{"formula": "CaCdCl4", "sg": "P2/m", "xc": "PBE+D3(BJ)", "average Cl-site bond length (3 nearest neighbors) [Å]": 2.699}